compound, space group, functional, formation energy [eV per atom]
CaTh(AsO₄)₂, I-4, r²SCAN, -2.55